Relaxed structures from a DFT study of Cu substituting for Al at the coincidence interface of Al3Sc(111) with two sheets of graphene

They can include metastable forms and reference structures, such as a clean host or a free molecule. Learned potentials proposed many of the starting structures, and made any amorphous part.

A periodic cell (Al80CuSc27), relaxed in r2SCAN+rVV10:
108
Lattice="12.2402 0 0 0 12.2402 0 0 0 12.2402" pbc="T T T"
Sc 4.072 0.006 0.006
Sc 8.171 0.006 0.006
Al 1.993 2.04 0.047
Al 6.122 2.04 0.003
Al 10.25 2.041 0.048
Sc 4.072 4.075 0.006
Sc 8.171 4.075 0.006
Al 2.039 6.117 0.005
Al 6.121 6.116 0.005
Al 10.203 6.117 0.005
Sc 0.002 8.161 0.002
Sc 4.08 8.16 0.003
Sc 8.163 8.16 0.002
Al 2.039 10.204 0.005
Al 6.121 10.205 0.005
Al 10.203 10.204 0.004
Al 1.991 0.049 2.041
Al 6.122 0.002 2.041
Al 10.251 0.049 2.04
Cu 0.002 2.04 2.041
Al 4.092 2.041 2.04
Al 8.15 2.04 2.041
Al 1.992 4.032 2.041
Al 10.252 4.031 2.04
Al 6.121 4.079 2.041
Al 0.001 6.112 2.04
Al 4.071 6.113 2.041
Al 8.172 6.112 2.041
Al 2.04 8.16 2.041
Al 6.121 8.16 2.041
Al 10.203 8.16 2.04
Al 0.001 10.209 2.041
Al 4.071 10.208 2.041
Al 8.172 10.208 2.041
Al 1.993 2.04 4.033
Al 10.25 2.04 4.034
Sc 4.072 0.006 4.075
Sc 8.171 0.005 4.075
Al 6.121 2.04 4.079
Sc 0.001 4.098 4.099
Sc 4.072 4.075 4.075
Sc 8.171 4.075 4.075
Al 2.04 6.117 4.077
Al 6.121 6.116 4.076
Al 10.203 6.117 4.076
Sc 0.001 8.16 4.079
Sc 4.08 8.16 4.079
Sc 8.163 8.16 4.079
Al 2.04 10.204 4.077
Al 6.122 10.205 4.076
Al 10.203 10.204 4.077
Sc 0.001 12.223 4.099
Al 2.039 0.004 6.117
Al 6.121 0.004 6.116
Al 10.203 0.004 6.117
Al 0.001 2.04 6.112
Al 4.071 2.04 6.114
Al 8.172 2.04 6.113
Al 2.039 4.077 6.118
Al 6.121 4.077 6.116
Al 10.203 4.076 6.118
Al 0.001 6.123 6.124
Al 4.081 6.118 6.118
Al 8.161 6.117 6.119
Al 2.043 8.16 6.121
Al 6.122 8.16 6.118
Al 10.2 8.161 6.121
Al 0.001 10.198 6.124
Al 4.081 10.203 6.118
Al 8.161 10.203 6.119
Sc 0.002 0.002 8.161
Sc 4.08 0.002 8.161
Sc 8.162 0.002 8.16
Al 2.04 2.041 8.161
Al 6.121 2.04 8.161
Al 10.203 2.04 8.161
Sc 0.001 4.079 8.161
Sc 4.08 4.079 8.161
Sc 8.162 4.079 8.161
Al 2.043 6.12 8.161
Al 6.121 6.118 8.161
Al 10.2 6.12 8.161
Sc 0.001 8.16 8.161
Sc 4.088 8.161 8.161
Sc 8.155 8.16 8.161
Al 2.043 10.201 8.161
Al 6.122 10.203 8.16
Al 10.2 10.201 8.16
Al 2.039 0.004 10.204
Al 6.122 0.004 10.205
Al 10.204 0.004 10.204
Al 0.002 2.04 10.209
Al 4.071 2.041 10.209
Al 8.172 2.04 10.208
Al 2.04 4.077 10.204
Al 6.122 4.077 10.206
Al 10.203 4.076 10.204
Al 0.002 6.123 10.198
Al 4.082 6.117 10.203
Al 8.161 6.118 10.203
Al 2.043 8.16 10.201
Al 6.121 8.16 10.204
Al 10.2 8.161 10.2
Al 0.001 10.197 10.197
Al 4.082 10.204 10.203
Al 8.162 10.203 10.203
Sc 0.001 4.098 12.223
Sc 0.002 12.223 12.222

A periodic cell (Al53C64CuSc18), relaxed in r2SCAN+rVV10 with the first 44 atoms held:
136
Lattice="8.6554 4.9972 0 -8.6554 4.9972 0 0 0 22.6063" pbc="T T T"
C -0.731 1.244 16.466
C 2.155 1.244 16.472
C -2.894 2.493 16.453
C -0.009 2.493 16.47
C 1.433 2.492 16.475
C 4.319 2.493 16.47
C -5.058 3.741 16.466
C -2.172 3.741 16.467
C -0.73 3.742 16.472
C 2.155 3.742 16.477
C 3.598 3.743 16.466
C 6.482 3.743 16.467
C -7.221 4.992 16.475
C -4.337 4.991 16.477
C -2.893 4.991 16.479
C -0.01 4.992 16.477
C 1.433 4.992 16.479
C 4.319 4.992 16.453
C 5.761 4.992 16.453
C 8.646 4.992 16.477
C -5.058 6.242 16.475
C -2.172 6.242 16.477
C -0.73 6.241 16.475
C 2.155 6.242 16.467
C 3.598 6.241 16.453
C 6.482 6.241 16.453
C -2.894 7.49 16.472
C -0.008 7.489 16.477
C 1.434 7.49 16.472
C 4.319 7.49 16.453
C -0.73 8.739 16.479
C 2.155 8.739 16.47
Al -2.2 2.061 20.087
Al 0.738 2.064 20.078
Al -6.503 4.604 20.078
Al -0.728 4.604 20.079
Al 5.04 4.607 20.087
Al -5.081 7.057 20.078
Al -2.149 7.057 20.079
Al 0.686 7.061 20.079
Al 3.625 7.058 20.087
Sc -3.615 4.575 20.22
Sc 2.155 4.575 20.22
Sc 7.925 4.575 20.22
Al -0.735 1.253 2.31
Sc 2.153 1.252 2.317
Al 3.59 3.749 2.318
Al -5.063 3.754 2.314
Al -2.178 3.753 2.302
Al 0.71 3.754 2.309
Al 6.481 3.757 2.311
Al 2.149 6.248 2.31
Al -3.622 6.253 2.314
Sc -0.738 6.254 2.307
Sc 5.032 6.253 2.307
Al 0.709 8.754 2.318
Sc -3.612 4.584 4.647
Al -2.184 2.09 4.668
Al 0.698 2.095 4.667
Al -6.481 4.613 4.726
Al -0.739 4.592 4.667
Sc 2.148 4.583 4.677
Al 5.03 4.588 4.669
Sc 7.923 4.593 4.676
Al -5.074 7.051 4.73
Al -2.187 7.088 4.677
Al 0.704 7.09 4.671
Al 3.588 7.095 4.676
Sc -0.752 2.936 6.997
Sc 5.037 2.952 7.014
Cu -5.081 5.433 7.034
Sc 2.129 7.908 7.012
Al 0.735 0.425 7.06
Al 2.165 2.907 7.062
Al -3.663 3.018 7.051
Al -2.277 5.417 7.053
Al 0.712 5.4 7.054
Al 3.557 5.413 7.051
Al 6.501 5.431 7.054
Al -0.744 7.962 7.051
Sc -0.766 6.269 9.336
Sc 5.013 6.283 9.337
Sc 2.126 1.277 9.412
Al -5.052 3.827 9.401
Al -3.668 6.222 9.417
Al -0.76 1.245 9.483
Al -2.205 3.779 9.495
Al 0.71 3.791 9.487
Al 3.543 3.792 9.476
Al 6.484 3.801 9.483
Al 2.119 6.237 9.485
Al 0.658 8.785 9.481
C 0.089 0.172 13.122
C -2.073 1.421 13.109
C 0.81 1.421 13.108
C 2.253 1.421 13.099
C -4.239 2.672 13.105
C -1.353 2.671 13.115
C 0.089 2.671 13.116
C 2.975 2.672 13.107
C 4.418 2.671 13.114
C -6.402 3.919 13.118
C -3.517 3.92 13.112
C -2.074 3.92 13.117
C 0.811 3.92 13.122
C 2.253 3.921 13.119
C 5.139 3.919 13.116
C 6.581 3.92 13.123
C -5.68 5.168 13.105
C -4.237 5.169 13.113
C -1.353 5.169 13.125
C 0.09 5.17 13.13
C 2.974 5.169 13.118
C 4.417 5.168 13.107
C 7.303 5.169 13.121
C -3.517 6.418 13.117
C -2.074 6.419 13.126
C 0.811 6.418 13.134
C 2.253 6.419 13.124
C 5.139 6.418 13.098
C -1.352 7.668 13.131
C 0.089 7.668 13.136
C 2.974 7.668 13.116
C 0.811 8.917 13.127
Al 0.732 0.43 22.522
Al -3.619 2.886 22.52
Al 2.153 2.886 22.522
Al -5.082 5.428 22.521
Al -2.152 5.43 22.518
Al 0.689 5.428 22.52
Al 3.614 5.426 22.523
Al 6.459 5.427 22.52
Al -0.733 7.888 22.522
Sc -0.732 2.916 22.58
Sc 5.037 2.916 22.586
Sc 2.151 7.915 22.586

A periodic cell (Al53C64CuSc18), relaxed in r2SCAN+rVV10 with the first 44 atoms held:
136
Lattice="8.6554 4.9972 0 -8.6554 4.9972 0 0 0 22.6063" pbc="T T T"
C -0.731 1.244 16.466
C 2.155 1.244 16.472
C -2.894 2.493 16.453
C -0.009 2.493 16.47
C 1.433 2.492 16.475
C 4.319 2.493 16.47
C -5.058 3.741 16.466
C -2.172 3.741 16.467
C -0.73 3.742 16.472
C 2.155 3.742 16.477
C 3.598 3.743 16.466
C 6.482 3.743 16.467
C -7.221 4.992 16.475
C -4.337 4.991 16.477
C -2.893 4.991 16.479
C -0.01 4.992 16.477
C 1.433 4.992 16.479
C 4.319 4.992 16.453
C 5.761 4.992 16.453
C 8.646 4.992 16.477
C -5.058 6.242 16.475
C -2.172 6.242 16.477
C -0.73 6.241 16.475
C 2.155 6.242 16.467
C 3.598 6.241 16.453
C 6.482 6.241 16.453
C -2.894 7.49 16.472
C -0.008 7.489 16.477
C 1.434 7.49 16.472
C 4.319 7.49 16.453
C -0.73 8.739 16.479
C 2.155 8.739 16.47
Al -2.2 2.061 20.087
Al 0.738 2.064 20.078
Al -6.503 4.604 20.078
Al -0.728 4.604 20.079
Al 5.04 4.607 20.087
Al -5.081 7.057 20.078
Al -2.149 7.057 20.079
Al 0.686 7.061 20.079
Al 3.625 7.058 20.087
Sc -3.615 4.575 20.22
Sc 2.155 4.575 20.22
Sc 7.925 4.575 20.22
Al -0.737 1.251 2.31
Sc 2.146 1.255 2.306
Al -5.06 3.757 2.311
Al -2.177 3.757 2.318
Al 0.707 3.754 2.313
Al 3.591 3.753 2.302
Al 6.48 3.754 2.31
Al -3.621 6.25 2.309
Sc -0.733 6.249 2.317
Al 2.147 6.254 2.314
Sc 5.032 6.254 2.307
Al 0.704 8.747 2.318
Sc 2.157 4.584 4.647
Al -2.183 2.092 4.671
Al 0.702 2.098 4.676
Al 3.585 2.09 4.667
Al -6.511 4.589 4.668
Sc -3.618 4.593 4.676
Al -0.712 4.613 4.726
Al 5.03 4.592 4.667
Sc 7.916 4.583 4.677
Al -2.188 7.092 4.667
Al 0.695 7.052 4.728
Al 3.583 7.087 4.676
Sc -0.758 2.912 7.013
Sc 5.016 2.936 6.997
Cu 0.693 5.431 7.038
Sc 2.15 7.95 7.013
Al 0.67 0.416 7.051
Al -3.631 2.964 7.051
Al 2.104 3.019 7.052
Al -5.041 5.431 7.053
Al -2.154 5.422 7.06
Al 3.493 5.418 7.051
Al 6.48 5.401 7.053
Al -0.723 7.906 7.062
Sc 2.126 1.285 9.336
Sc 5.002 6.268 9.337
Al 0.715 3.824 9.409
Al 2.099 6.22 9.412
Sc -0.761 6.273 9.409
Al -0.768 1.238 9.479
Al -5.059 3.8 9.476
Al -2.23 3.787 9.483
Al 3.562 3.778 9.485
Al 6.479 3.791 9.486
Al -3.647 6.244 9.492
Al 0.657 8.79 9.481
C 0.04 0.05 13.117
C -2.122 1.299 13.106
C 0.761 1.299 13.106
C 2.204 1.299 13.1
C -4.288 2.55 13.104
C -1.402 2.549 13.112
C 0.04 2.549 13.112
C 2.926 2.55 13.106
C 4.369 2.549 13.115
C -6.452 3.798 13.115
C -3.566 3.798 13.114
C -2.124 3.798 13.117
C 0.762 3.798 13.116
C 2.204 3.799 13.115
C 5.09 3.797 13.114
C 6.532 3.798 13.12
C -5.729 5.046 13.108
C -4.287 5.047 13.116
C -1.402 5.047 13.123
C 0.041 5.047 13.124
C 2.925 5.047 13.114
C 4.367 5.046 13.105
C 7.254 5.047 13.117
C -3.566 6.296 13.119
C -2.123 6.297 13.125
C 0.762 6.296 13.125
C 2.204 6.296 13.118
C 5.09 6.296 13.096
C -1.402 7.546 13.126
C 0.04 7.546 13.128
C 2.925 7.546 13.112
C 0.762 8.795 13.121
Al 0.729 0.429 22.521
Al -3.618 2.891 22.523
Al 2.151 2.885 22.519
Al -5.083 5.427 22.519
Al -2.153 5.427 22.522
Al 0.688 5.428 22.521
Al 3.618 5.43 22.519
Al 6.459 5.428 22.52
Al -0.732 7.884 22.522
Sc -0.734 2.918 22.586
Sc 5.038 2.915 22.58
Sc 2.151 7.914 22.586

A periodic cell (Al53C64CuSc18), relaxed in r2SCAN+rVV10 with the first 44 atoms held:
136
Lattice="8.6554 4.9972 0 -8.6554 4.9972 0 0 0 22.6063" pbc="T T T"
C -0.731 1.244 16.466
C 2.155 1.244 16.472
C -2.894 2.493 16.453
C -0.009 2.493 16.47
C 1.433 2.492 16.475
C 4.319 2.493 16.47
C -5.058 3.741 16.466
C -2.172 3.741 16.467
C -0.73 3.742 16.472
C 2.155 3.742 16.477
C 3.598 3.743 16.466
C 6.482 3.743 16.467
C -7.221 4.992 16.475
C -4.337 4.991 16.477
C -2.893 4.991 16.479
C -0.01 4.992 16.477
C 1.433 4.992 16.479
C 4.319 4.992 16.453
C 5.761 4.992 16.453
C 8.646 4.992 16.477
C -5.058 6.242 16.475
C -2.172 6.242 16.477
C -0.73 6.241 16.475
C 2.155 6.242 16.467
C 3.598 6.241 16.453
C 6.482 6.241 16.453
C -2.894 7.49 16.472
C -0.008 7.489 16.477
C 1.434 7.49 16.472
C 4.319 7.49 16.453
C -0.73 8.739 16.479
C 2.155 8.739 16.47
Al -2.2 2.061 20.087
Al 0.738 2.064 20.078
Al -6.503 4.604 20.078
Al -0.728 4.604 20.079
Al 5.04 4.607 20.087
Al -5.081 7.057 20.078
Al -2.149 7.057 20.079
Al 0.686 7.061 20.079
Al 3.625 7.058 20.087
Sc -3.615 4.575 20.22
Sc 2.155 4.575 20.22
Sc 7.925 4.575 20.22
Al -0.74 1.258 2.318
Sc 2.148 1.251 2.305
Al -5.062 3.752 2.313
Al -2.18 3.753 2.312
Al 0.713 3.756 2.309
Al 3.588 3.757 2.306
Al 6.479 3.755 2.308
Sc -0.734 6.249 2.306
Al -3.621 6.255 2.302
Al 2.154 6.255 2.318
Sc 5.035 6.256 2.314
Al 0.7 8.753 2.307
Sc -3.622 4.602 4.648
Al -2.214 2.102 4.723
Al 0.705 2.089 4.669
Al 3.59 2.089 4.665
Al -6.503 4.582 4.671
Al -0.74 4.582 4.671
Sc 2.154 4.594 4.674
Al 5.033 4.58 4.661
Sc 7.912 4.594 4.673
Al -2.177 7.085 4.667
Al 0.707 7.087 4.668
Al 3.626 7.099 4.724
Al 0.679 0.412 7.048
Cu -3.625 2.926 7.033
Sc -0.719 2.925 7.01
Sc 5.031 2.916 6.995
Al 0.727 5.41 7.049
Sc 2.124 7.922 7.009
Al 2.162 2.955 7.052
Al -5.015 5.354 7.05
Al -2.237 5.352 7.053
Al 3.597 5.454 7.059
Al 6.464 5.453 7.058
Al -0.756 7.953 7.051
Sc 2.154 1.246 9.335
Sc -0.75 6.244 9.333
Al -5.008 3.753 9.406
Al -2.238 3.753 9.418
Sc 5.03 6.246 9.402
Al -0.738 1.222 9.475
Al 0.736 3.762 9.486
Al 3.559 3.762 9.477
Al 6.499 3.763 9.484
Al -3.626 6.24 9.498
Al 2.142 6.221 9.482
Al 0.668 8.759 9.483
C 0.085 0.155 13.115
C -2.077 1.405 13.1
C 0.806 1.404 13.103
C 2.249 1.405 13.096
C -4.243 2.655 13.098
C -1.356 2.654 13.107
C 0.085 2.655 13.109
C 2.971 2.655 13.104
C 4.414 2.654 13.111
C -6.406 3.903 13.111
C -3.52 3.904 13.107
C -2.078 3.903 13.11
C 0.807 3.903 13.115
C 2.249 3.904 13.113
C 5.135 3.902 13.11
C 6.577 3.903 13.119
C -5.684 5.152 13.101
C -4.242 5.153 13.108
C -1.357 5.152 13.119
C 0.086 5.153 13.123
C 2.97 5.152 13.112
C 4.412 5.152 13.1
C 7.299 5.152 13.114
C -3.521 6.402 13.113
C -2.078 6.402 13.122
C 0.807 6.402 13.127
C 2.249 6.402 13.118
C 5.135 6.402 13.09
C -1.356 7.651 13.127
C 0.085 7.651 13.13
C 2.97 7.651 13.11
C 0.807 8.9 13.12
Al 0.729 0.43 22.52
Al -3.618 2.887 22.522
Al 2.152 2.886 22.518
Al -5.083 5.427 22.518
Al -2.152 5.428 22.518
Al 0.692 5.426 22.521
Al 3.616 5.429 22.522
Al 6.46 5.428 22.522
Al -0.733 7.884 22.519
Sc -0.733 2.915 22.585
Sc 5.037 2.916 22.579
Sc 2.152 7.913 22.585

A periodic cell (Al53C64CuSc18), relaxed in r2SCAN+rVV10 with the first 44 atoms held:
136
Lattice="8.6554 4.9972 0 -8.6554 4.9972 0 0 0 22.6063" pbc="T T T"
C -0.731 1.244 16.466
C 2.155 1.244 16.472
C -2.894 2.493 16.453
C -0.009 2.493 16.47
C 1.433 2.492 16.475
C 4.319 2.493 16.47
C -5.058 3.741 16.466
C -2.172 3.741 16.467
C -0.73 3.742 16.472
C 2.155 3.742 16.477
C 3.598 3.743 16.466
C 6.482 3.743 16.467
C -7.221 4.992 16.475
C -4.337 4.991 16.477
C -2.893 4.991 16.479
C -0.01 4.992 16.477
C 1.433 4.992 16.479
C 4.319 4.992 16.453
C 5.761 4.992 16.453
C 8.646 4.992 16.477
C -5.058 6.242 16.475
C -2.172 6.242 16.477
C -0.73 6.241 16.475
C 2.155 6.242 16.467
C 3.598 6.241 16.453
C 6.482 6.241 16.453
C -2.894 7.49 16.472
C -0.008 7.489 16.477
C 1.434 7.49 16.472
C 4.319 7.49 16.453
C -0.73 8.739 16.479
C 2.155 8.739 16.47
Al -2.2 2.061 20.087
Al 0.738 2.064 20.078
Al -6.503 4.604 20.078
Al -0.728 4.604 20.079
Al 5.04 4.607 20.087
Al -5.081 7.057 20.078
Al -2.149 7.057 20.079
Al 0.686 7.061 20.079
Al 3.625 7.058 20.087
Sc -3.615 4.575 20.22
Sc 2.155 4.575 20.22
Sc 7.925 4.575 20.22
Al -0.734 1.253 2.32
Sc 2.148 1.255 2.311
Al -5.061 3.753 2.315
Al -2.18 3.753 2.318
Al 0.71 3.753 2.319
Al 3.59 3.754 2.313
Al 6.48 3.754 2.314
Al -3.62 6.249 2.312
Sc -0.734 6.248 2.311
Al 2.151 6.25 2.313
Sc 5.039 6.252 2.312
Al 0.705 8.752 2.312
Al -2.178 2.092 4.686
Al 0.708 2.091 4.688
Al 3.588 2.089 4.676
Al -6.506 4.591 4.675
Sc -3.627 4.589 4.687
Al -0.736 4.587 4.689
Sc 2.154 4.589 4.687
Al 5.034 4.592 4.676
Sc 7.92 4.588 4.686
Al -2.182 7.083 4.669
Al 0.712 7.083 4.667
Al 3.598 7.085 4.677
Sc 5.032 2.922 7.005
Sc 2.148 7.92 7.003
Al 0.703 0.413 7.076
Sc -0.737 2.919 7.059
Al -3.629 2.951 7.079
Al 2.154 2.952 7.079
Al -5.051 5.414 7.09
Al -2.209 5.415 7.069
Al 0.731 5.418 7.067
Al 3.573 5.412 7.092
Al 6.475 5.411 7.076
Al -0.737 7.936 7.053
Cu -0.742 1.049 9.115
Sc 2.128 1.282 9.425
Al -2.231 3.829 9.448
Al 0.756 3.834 9.446
Sc -0.739 6.283 9.364
Sc 5.049 6.279 9.423
Al -5.057 3.79 9.509
Al 3.577 3.79 9.511
Al 6.52 3.802 9.465
Al -3.627 6.261 9.516
Al 2.152 6.263 9.514
Al 0.658 8.8 9.462
C 0.118 0.186 13.09
C -2.044 1.436 13.073
C 0.84 1.436 13.074
C 2.283 1.436 13.078
C -4.21 2.687 13.091
C -1.323 2.686 13.081
C 0.118 2.686 13.082
C 3.005 2.687 13.092
C 4.447 2.686 13.104
C -6.373 3.934 13.106
C -3.487 3.935 13.1
C -2.045 3.935 13.096
C 0.841 3.935 13.099
C 2.282 3.935 13.104
C 5.169 3.934 13.101
C 6.61 3.935 13.104
C -5.65 5.182 13.093
C -4.208 5.184 13.104
C -1.323 5.184 13.108
C 0.119 5.184 13.112
C 3.003 5.184 13.106
C 4.445 5.183 13.09
C 7.332 5.183 13.088
C -3.487 6.433 13.108
C -2.045 6.433 13.114
C 0.841 6.433 13.121
C 2.282 6.433 13.114
C 5.168 6.433 13.074
C -1.323 7.682 13.115
C 0.119 7.682 13.119
C 3.003 7.682 13.108
C 0.84 8.931 13.108
Al 0.732 0.431 22.521
Al -3.617 2.888 22.524
Al 2.151 2.887 22.522
Al -5.082 5.426 22.521
Al -2.152 5.428 22.521
Al 0.69 5.426 22.522
Al 3.619 5.427 22.521
Al 6.461 5.426 22.523
Al -0.732 7.884 22.522
Sc -0.732 2.916 22.591
Sc 5.037 2.915 22.584
Sc 2.154 7.913 22.584

A periodic cell (Al53C64CuSc18), relaxed in r2SCAN+rVV10 with the first 44 atoms held:
136
Lattice="8.6554 4.9972 0 -8.6554 4.9972 0 0 0 22.6063" pbc="T T T"
C -0.731 1.244 16.466
C 2.155 1.244 16.472
C -2.894 2.493 16.453
C -0.009 2.493 16.47
C 1.433 2.492 16.475
C 4.319 2.493 16.47
C -5.058 3.741 16.466
C -2.172 3.741 16.467
C -0.73 3.742 16.472
C 2.155 3.742 16.477
C 3.598 3.743 16.466
C 6.482 3.743 16.467
C -7.221 4.992 16.475
C -4.337 4.991 16.477
C -2.893 4.991 16.479
C -0.01 4.992 16.477
C 1.433 4.992 16.479
C 4.319 4.992 16.453
C 5.761 4.992 16.453
C 8.646 4.992 16.477
C -5.058 6.242 16.475
C -2.172 6.242 16.477
C -0.73 6.241 16.475
C 2.155 6.242 16.467
C 3.598 6.241 16.453
C 6.482 6.241 16.453
C -2.894 7.49 16.472
C -0.008 7.489 16.477
C 1.434 7.49 16.472
C 4.319 7.49 16.453
C -0.73 8.739 16.479
C 2.155 8.739 16.47
Al -2.2 2.061 20.087
Al 0.738 2.064 20.078
Al -6.503 4.604 20.078
Al -0.728 4.604 20.079
Al 5.04 4.607 20.087
Al -5.081 7.057 20.078
Al -2.149 7.057 20.079
Al 0.686 7.061 20.079
Al 3.625 7.058 20.087
Sc -3.615 4.575 20.22
Sc 2.155 4.575 20.22
Sc 7.925 4.575 20.22
Al -0.733 1.253 2.311
Sc 2.155 1.256 2.31
Al -5.06 3.755 2.313
Al -2.179 3.755 2.312
Al 0.71 3.755 2.313
Al 3.591 3.754 2.317
Al 6.481 3.753 2.318
Sc 5.037 6.249 2.31
Al -3.619 6.251 2.319
Sc -0.736 6.253 2.31
Al 2.151 6.25 2.31
Al 0.706 8.752 2.311
Al -2.172 2.087 4.665
Al 0.714 2.09 4.675
Al 3.594 2.093 4.684
Al -6.505 4.593 4.674
Sc -3.62 4.589 4.685
Al -0.735 4.593 4.674
Sc 2.144 4.59 4.684
Al 5.035 4.589 4.688
Sc 7.925 4.591 4.684
Al -2.176 7.089 4.686
Al 0.704 7.088 4.675
Al 3.59 7.084 4.667
Sc -0.735 2.925 7.001
Sc 2.148 7.921 7.003
Al 0.689 0.417 7.089
Al -3.621 2.94 7.052
Sc 5.035 2.921 7.056
Al 2.142 2.954 7.077
Al -5.064 5.414 7.074
Al -2.181 5.411 7.074
Al 0.72 5.415 7.088
Al 3.563 5.417 7.066
Al 6.503 5.419 7.065
Al -0.729 7.952 7.077
Cu -3.623 6.052 9.117
Sc 2.164 1.285 9.42
Al 3.538 3.831 9.439
Al 6.527 3.834 9.444
Sc -0.756 6.282 9.419
Sc 5.031 6.284 9.364
Al -0.734 1.266 9.505
Al -5.018 3.806 9.454
Al -2.225 3.805 9.46
Al 0.715 3.792 9.514
Al 2.143 6.262 9.511
Al 0.695 8.792 9.514
C 0.03 0.155 13.112
C -2.132 1.405 13.099
C 0.75 1.404 13.1
C 2.194 1.405 13.085
C -4.298 2.655 13.097
C -1.411 2.654 13.106
C 0.03 2.655 13.108
C 2.916 2.655 13.09
C 4.359 2.654 13.092
C -6.462 3.902 13.109
C -3.575 3.904 13.101
C -2.134 3.903 13.105
C 0.752 3.903 13.113
C 2.194 3.905 13.108
C 5.08 3.903 13.098
C 6.522 3.904 13.106
C -5.739 5.151 13.091
C -4.297 5.152 13.095
C -1.412 5.152 13.107
C 0.03 5.153 13.117
C 2.915 5.153 13.109
C 4.357 5.152 13.095
C 7.244 5.152 13.11
C -3.576 6.401 13.092
C -2.134 6.402 13.1
C 0.752 6.402 13.121
C 2.194 6.402 13.116
C 5.08 6.402 13.089
C -1.412 7.651 13.109
C 0.03 7.651 13.121
C 2.915 7.651 13.108
C 0.752 8.9 13.117
Al 0.735 0.431 22.52
Al -3.617 2.887 22.522
Al 2.154 2.887 22.522
Al -5.08 5.427 22.521
Al -2.153 5.429 22.52
Al 0.689 5.427 22.521
Al 3.619 5.428 22.521
Al 6.461 5.427 22.522
Al -0.733 7.885 22.522
Sc -0.73 2.916 22.584
Sc 5.039 2.916 22.591
Sc 2.152 7.914 22.583

A periodic cell (Al53C64CuSc18), relaxed in r2SCAN+rVV10 with the first 44 atoms held:
136
Lattice="8.6554 4.9972 0 -8.6554 4.9972 0 0 0 22.6063" pbc="T T T"
C -0.731 1.244 16.466
C 2.155 1.244 16.472
C -2.894 2.493 16.453
C -0.009 2.493 16.47
C 1.433 2.492 16.475
C 4.319 2.493 16.47
C -5.058 3.741 16.466
C -2.172 3.741 16.467
C -0.73 3.742 16.472
C 2.155 3.742 16.477
C 3.598 3.743 16.466
C 6.482 3.743 16.467
C -7.221 4.992 16.475
C -4.337 4.991 16.477
C -2.893 4.991 16.479
C -0.01 4.992 16.477
C 1.433 4.992 16.479
C 4.319 4.992 16.453
C 5.761 4.992 16.453
C 8.646 4.992 16.477
C -5.058 6.242 16.475
C -2.172 6.242 16.477
C -0.73 6.241 16.475
C 2.155 6.242 16.467
C 3.598 6.241 16.453
C 6.482 6.241 16.453
C -2.894 7.49 16.472
C -0.008 7.489 16.477
C 1.434 7.49 16.472
C 4.319 7.49 16.453
C -0.73 8.739 16.479
C 2.155 8.739 16.47
Al -2.2 2.061 20.087
Al 0.738 2.064 20.078
Al -6.503 4.604 20.078
Al -0.728 4.604 20.079
Al 5.04 4.607 20.087
Al -5.081 7.057 20.078
Al -2.149 7.057 20.079
Al 0.686 7.061 20.079
Al 3.625 7.058 20.087
Sc -3.615 4.575 20.22
Sc 2.155 4.575 20.22
Sc 7.925 4.575 20.22
Al -0.735 1.251 2.314
Sc 2.153 1.254 2.311
Al -5.059 3.752 2.313
Al -2.179 3.753 2.314
Al 0.71 3.753 2.313
Al 3.591 3.753 2.318
Al 6.479 3.751 2.321
Al -3.618 6.25 2.319
Al 2.15 6.248 2.313
Sc 5.037 6.246 2.312
Sc -0.737 6.251 2.311
Al 0.705 8.75 2.312
Al -2.18 2.086 4.676
Al 0.709 2.094 4.67
Al 3.592 2.088 4.689
Al -6.5 4.584 4.668
Sc -3.619 4.582 4.686
Al -0.737 4.59 4.677
Sc 2.147 4.591 4.686
Al 5.033 4.584 4.687
Sc 7.921 4.588 4.685
Al -2.178 7.085 4.686
Al 0.705 7.084 4.674
Al 3.598 7.081 4.677
Sc -0.735 2.928 7.007
Sc 2.152 7.922 7.002
Al 0.699 0.42 7.051
Al -3.619 2.947 7.09
Sc 5.04 2.926 7.057
Al 2.141 2.954 7.065
Al -5.045 5.404 7.065
Al -2.196 5.405 7.076
Al 0.721 5.415 7.088
Al 3.567 5.416 7.077
Al 6.487 5.428 7.074
Al -0.727 7.936 7.075
Cu 6.651 3.866 9.118
Sc 2.129 1.253 9.365
Al 3.509 3.768 9.439
Al -3.658 6.182 9.442
Sc 5.026 6.236 9.422
Sc -0.761 6.267 9.419
Al -0.749 1.197 9.454
Al -5.06 3.757 9.501
Al -2.212 3.754 9.524
Al 0.705 3.766 9.511
Al 2.128 6.238 9.511
Al 0.648 8.78 9.455
C 0.029 0.229 13.101
C -2.133 1.479 13.086
C 0.75 1.479 13.092
C 2.193 1.479 13.086
C -4.3 2.73 13.092
C -1.413 2.729 13.097
C 0.029 2.729 13.099
C 2.915 2.729 13.09
C 4.357 2.728 13.09
C -6.463 3.977 13.105
C -3.577 3.978 13.101
C -2.135 3.977 13.101
C 0.751 3.977 13.105
C 2.192 3.978 13.102
C 5.079 3.977 13.084
C 6.52 3.978 13.089
C -5.74 5.226 13.094
C -4.298 5.227 13.1
C -1.413 5.227 13.104
C 0.029 5.227 13.108
C 2.913 5.227 13.099
C 4.356 5.226 13.081
C 7.243 5.226 13.093
C -3.578 6.476 13.094
C -2.135 6.476 13.096
C 0.751 6.476 13.112
C 2.193 6.476 13.108
C 5.078 6.476 13.076
C -1.413 7.726 13.095
C 0.029 7.726 13.108
C 2.914 7.725 13.104
C 0.751 8.975 13.107
Al 0.732 0.43 22.521
Al -3.617 2.885 22.522
Al 2.153 2.886 22.523
Al -5.081 5.427 22.521
Al -2.154 5.427 22.522
Al 0.689 5.427 22.522
Al 3.617 5.425 22.522
Al 6.46 5.425 22.522
Al -0.733 7.884 22.522
Sc -0.732 2.916 22.585
Sc 5.037 2.914 22.591
Sc 2.153 7.911 22.584
